1. hydroxylated hexagonal La2O3(0001) with a surface OH concentration of 10.0 × 10¹⁴ cm⁻², surface O atom (bonded to 3 La, and to Hf of the adsorbate; 0.7 Å below the adsorbate-free surface's top heavy atom) beside intact adsorbed HfCl4, coverage 0.83 × 10¹⁴ cm⁻²: HSE06 ΔSCF on r²SCAN+rVV10 geometries (remark: its lab check passed, but had no case like this; one of several forms of this termination; the surface is metastable, as it has a lower form; the substrate's O line converged slowly; a bond of the surface opens; a little less sure, as it converged slowly) O 1s CLS relative to the substrate component 1.09 eV
2. rutile (titania), Pd on the Ti site (Pd(Ti)), charge 0, atom: O with 2 Ti at 1.94 to 1.97 Å and 1 Pd at 1.99 Å, 2.0 Å from the defect: HSE06 ΔSCF on r²SCAN geometries (remark: such values missed their lab check) change in oxygen 1s binding energy from its perfect-crystal value 0.14 eV
3. amorphous InGa3Zn2O8 with an amorphous Al2O3 overlayer, O atom (bonded to 1 Al at 1.81 Å, 1 Ga at 1.82 Å and 1 In at 2.24 Å; 1.9 Å from the defect's centre; 0.6 Å into the amorphous InGa3Zn2O8 from the interface) at an O vacancy (charge +2; 0.2 Å into the amorphous InGa3Zn2O8 from the interface) in a stack: HSE06 ΔSCF (remark: atoms' shifts narrowly missed their lab check; one small model of the interface; includes a wider rearrangement of the stack) change in the same atom's O 1s binding energy on introducing the defect 0.29 eV
4. amorphous Ga-Zn oxide (Ga:Zn = 1:5), O atom (neighbours Ga at 1.83 Å (which has 4 O), Zn at 1.93 Å (4 O), Zn at 2.03 Å (4 O), Zn at 2.06 Å (3 O); 2.45 Å from the defect) at an O vacancy holding one H (charge +1; as H on metal; the missing O was bonded to 1 Ga and 2 Zn; nearest metals Zn at 1.7 Å, Zn at 1.9 Å, Ga at 2.4 Å, Zn at 2.8 Å and Zn at 2.8 Å): HSE06 ΔSCF on r²SCAN geometries (remark: not checked against measurements; a learned potential made the glass; without the cell's charged background, about 0.2 eV higher per unit of positive charge) O 1s chemical shift in binding energy, referenced to the average of all O sites in the defect-free film 0.96 eV
5. amorphous In-Zn oxide (In:Zn = 1:5), O atom (of a hydroxyl; neighbours Zn at 1.94 Å (which has 4 O), Zn at 2.03 Å (4 O), Zn at 2.26 Å (4 O); H at 0.983 Å; 0.98 Å from the defect) at interstitial H (charge +1; as a hydroxyl; nearest metals Zn at 2.2 Å, Zn at 2.4 Å, Zn at 2.4 Å, Zn at 2.7 Å and In at 2.7 Å): HSE06 ΔSCF on r²SCAN geometries (remark: a learned potential made the glass; includes a lasting rearrangement of the glass; without the cell's charged background, about 0.2 eV higher per unit of positive charge) O 1s chemical shift in binding energy, referenced to the average of all O sites in the defect-free film 1.58 eV
6. amorphous SiO2 with an amorphous Al2O3 overlayer, O atom (bonded to 3 Al at 1.77 to 1.82 Å; 2.2 Å from the defect's centre; 2.8 Å into the amorphous Al2O3 from the interface) at an O vacancy (charge 0; 2.6 Å into the amorphous Al2O3 from the interface) in a stack: HSE06 ΔSCF (remark: atoms' shifts narrowly missed their lab check; one small model of the interface) change in the same atom's O 1s binding energy on introducing the defect 0.02 eV
7. amorphous In-Ga oxide (In:Ga = 1:5), O atom (neighbours Ga at 1.85 Å (which has 4 O), Ga at 1.85 Å (4 O), Ga at 1.97 Å (5 O); 2.5 Å from the defect) at an O vacancy (charge 0; the missing O was bonded to 3 Ga; nearest metals Ga at 1.5 Å, Ga at 2.0 Å, Ga at 2.1 Å, In at 3.5 Å and Ga at 3.7 Å): LAK ΔSCF on r²SCAN geometries (remark: not checked against measurements; a learned potential made the glass) O 1s chemical shift in binding energy, referenced to the average of all O sites in the defect-free film 0.37 eV
8. cubic yttrium(III) oxide, Ca on the Y site (Ca(Y)), charge -1, on the Y site with 6 O at 2.28 Å, atom: O with 3 Y at 2.21 to 2.30 Å and 1 Ca at 2.37 Å, 2.4 Å from the defect: r²SCAN ΔSCF (remark: such values missed their lab check) change in oxygen 1s binding energy from its perfect-crystal value -0.55 eV, initial-state contribution to the O 1s core-level shift relative to the perfect crystal -0.56 eV, ΔEB(O 1s) due to final-state effects (vs. the pristine host) 0.01 eV
9. indium zinc oxide (amorphous, 1 In per 3 Zn), O atom (neighbours Zn at 2.00 Å (which has 3 O), Zn at 2.04 Å (4 O), In at 2.12 Å (5 O), In at 2.17 Å (6 O); 2.07 Å from the defect) at an O vacancy holding one H (charge +1; as H on metal; the missing O was bonded to 3 In and 1 Zn; nearest metals In at 2.0 Å, In at 2.3 Å, Zn at 2.6 Å, In at 2.7 Å and In at 3.6 Å): r²SCAN ΔSCF (remark: not checked against measurements; a learned potential made the glass; without the cell's charged background, about 0.2 eV higher per unit of positive charge) O 1s chemical shift in binding energy, referenced to the average of all O sites in the defect-free film 0.21 eV
10. HfO2/SiO2 gate stack on Si(001), O atom (bonded to 2 Si at 1.62 Å with an angle of 147°; 3.4 Å from the defect's centre; 2.5 Å into the amorphous SiO2 from the Si/SiO2 interface at the channel's upper face) at a Si dangling bond (backed by two Si and one O) with added NH2 (charge 0; 0.2 Å into the amorphous SiO2 from the Si/SiO2 interface at the channel's upper face) in a stack: PBEsol ΔSCF on HSE06 geometries (remark: atoms' shifts narrowly missed their lab check; one small model of the interface) O 1s core-electron binding energy (CEBE) minus its mean inside the amorphous SiO2 on the channel's top face without the defect 0.11 eV, initial-state contribution to the O 1s core-level shift, referenced to the mean line in the defect-free amorphous SiO2 on the channel's upper face 0.14 eV, final-state (screening) part of the O 1s shift relative to the mean line inside the amorphous SiO2 on the channel's upper face without the defect -0.03 eV
11. amorphous 2:1:3 indium-gallium-zinc oxide, O atom (neighbours Zn at 2.07 Å (which has 4 O), In at 2.12 Å (6 O), In at 2.12 Å (6 O), Zn at 2.18 Å (4 O), Zn at 2.40 Å (5 O); 2.4 Å from the defect) at an O vacancy with one H 2.6 Å away (charge -1; as H on metal; the missing O was bonded to 3 In and 1 Zn; the metals nearest to the vacant site are In at 1.8 Å, Zn at 2.3 Å, In at 2.3 Å, In at 2.6 Å and Zn at 2.8 Å): LAK ΔSCF on r²SCAN geometries (remark: not checked against measurements; a learned potential made the glass; it may ionize in a larger cell; metals trap two of the electrons, and in HSE06 such forms are almost never as stable as charge +1; without the cell's charged background, about 0.2 eV higher per unit of positive charge) O 1s chemical shift in binding energy, referenced to the average of all O sites in the defect-free film -0.61 eV
12. α-Al2O3 (R-3c), Y on Al's site next to a vacancy of Al, charge -3, atom: O with 2 Al at 1.71 to 1.79 Å and 1 Y at 1.98 Å, 2.0 Å from the defect: PBEsol ΔSCF on r²SCAN geometries (remark: such values missed their lab check) change in oxygen 1s binding energy from its perfect-crystal value -2.44 eV